According to r²SCAN, Cu [No. 225] ((111) biaxial tension, equal in-plane strains, zero out-of-plane normal stress) (remark: not checked against measurements; in r2SCAN an instability sets in before the peak) has an ideal biaxial strength (first peak of the true stress) of 15.9 GPa, an engineering biaxial strain at the peak stress of 14 % and a ratio of the ideal strength to the biaxial modulus of 0.051. At the PBEsol level, Si3N4 [P63/m] (β-Si3N4-type structure, in biaxial tension in (11-20), equal strains in the plane, free along its normal) (remark: not checked against measurements; in r2SCAN an instability sets in before the peak; the crystal gives way abruptly) shows an ideal biaxial strength (first peak of the true stress) of 45.8 GPa and an engineering biaxial strain at the peak stress of 16.2 %. At the r²SCAN level, TaN [P-6m2] (WC-type structure, in biaxial tension in (10-10), equal strains in the plane, free along its normal) (remark: not checked against measurements) shows an ideal biaxial strength (first peak of the true stress) of 58.2 GPa, an engineering biaxial strain at the peak stress of 16 % and a ratio of the ideal strength to the biaxial modulus of 0.071. At the r²SCAN level, CoSi$_{2}$ [No. 225] (C1 (fluorite) structure, balanced biaxial tensile strain in (111), out-of-plane lattice spacing relaxed) (remark: not checked against measurements; in r2SCAN an instability sets in before the peak) shows an ideal biaxial strength (first peak of the true stress) of 33.3 GPa, an engineering biaxial strain at the peak stress of 18 % and a ratio of the ideal strength to the biaxial modulus of 0.091. According to PBEsol, AlN [No. 186] (hexagonal wurtzite, stretched by the same strain along both axes in (0001), thickness unconstrained) (remark: not checked against measurements; the crystal gives way abruptly) has an ideal biaxial strength (first peak of the true stress) of 21.3 GPa and an engineering biaxial strain at the peak stress of 7 %. According to PBEsol, HfO2 [P21/c] (baddeleyite structure, axes a < b < c, β = 100°, in biaxial tension in (100), equal strains in the plane, free along its normal) (remark: not checked against measurements; the functionals may not fail in the same way) has an ideal biaxial strength (first peak of the true stress) of 15.4 GPa and an engineering biaxial strain at the peak stress of 5 %. At the PBEsol level, Ir [No. 225] ((100) biaxial tension, equal in-plane strains, zero out-of-plane normal stress) (remark: not checked against measurements; in r2SCAN an instability sets in before the peak) shows an ideal biaxial strength (first peak of the true stress) of 39.8 GPa and an engineering biaxial strain at the peak stress of 11.1 %. According to r²SCAN, Ta [Im-3m] (in biaxial tension in (110), equal strains in the plane, free along its normal) (remark: not checked against measurements; in r2SCAN an instability sets in before the peak) has an ideal biaxial strength (first peak of the true stress) of 15.9 GPa, an engineering biaxial strain at the peak stress of 12 % and a ratio of the ideal strength to the biaxial modulus of 0.056. According to PBEsol, Mo [No. 229] ((110) biaxial tension, equal in-plane strains, zero out-of-plane normal stress) (remark: not checked against measurements) has an ideal biaxial strength (first peak of the true stress) of 23.8 GPa and an engineering biaxial strain at the peak stress of 10 %. At the PBEsol level, SiO$_{2}$ [No. 152] (alpha-quartz lattice, isotropic in-plane tensile strain on (10$\bar{1}$0), stress-free in the perpendicular direction) (remark: not checked against measurements; the crystal gives way abruptly) shows an ideal biaxial strength (first peak of the true stress) of 32.5 GPa and an engineering biaxial strain at the peak stress of 22 %. At the r²SCAN level, Rh [Fm-3m] (in biaxial tension in (100), equal strains in the plane, free along its normal) (remark: not checked against measurements; run without spin, though a magnetic state lies lower at the highest stress; in r2SCAN an instability sets in before the peak) shows an ideal biaxial strength (first peak of the true stress) of 23.5 GPa, an engineering biaxial strain at the peak stress of 9.3 % and a ratio of the ideal strength to the biaxial modulus of 0.049. According to r²SCAN, GaAs [F-43m] (in biaxial tension in (100), equal strains in the plane, free along its normal) (remark: not checked against measurements) has an ideal biaxial strength (first peak of the true stress) of 11.8 GPa, an engineering biaxial strain at the peak stress of 21.1 % and a ratio of the ideal strength to the biaxial modulus of 0.096. At the PBEsol level, Ge [No. 227] ((110) biaxial tension, equal in-plane strains, zero out-of-plane normal stress) (remark: not checked against measurements) shows an ideal biaxial strength (first peak of the true stress) of 11.1 GPa and an engineering biaxial strain at the peak stress of 14 %. At the HSE06 on r2SCAN geometries level, LiNbO3 [R3c] (LiNbO3-type structure, in biaxial tension in (10-10), equal strains in the plane, free along its normal) (remark: not checked against measurements) shows an ideal biaxial strength (estimated at r2SCAN's peak strain) of 9.16 GPa. According to RPBE, WSi2 [I4/mmm] (C11b structure, in biaxial tension in (100), equal strains in the plane, free along its normal) (remark: not checked against measurements; in r2SCAN an instability sets in before the peak) has an ideal biaxial strength (first peak of the true stress) of 28.6 GPa and an engineering biaxial strain at the peak stress of 11.2 %. According to HSE06 on r2SCAN geometries, Si [No. 227] ((100) biaxial tension, equal in-plane strains, zero out-of-plane normal stress) (remark: not checked against measurements; a rough estimate, from a coarse k-mesh) has an ideal biaxial strength (estimated at r2SCAN's peak strain) of 17.9 GPa. According to PBEsol, InP [No. 216] ((110) biaxial tension, equal in-plane strains, zero out-of-plane normal stress) (remark: not checked against measurements) has an ideal biaxial strength (first peak of the true stress) of 11.6 GPa and an engineering biaxial strain at the peak stress of 18 %. According to PBEsol, Ru [No. 194] ((0001) biaxial tension, equal in-plane strains, zero out-of-plane normal stress) (remark: not checked against measurements) has an ideal biaxial strength (first peak of the true stress) of 38.4 GPa and an engineering biaxial strain at the peak stress of 13 %.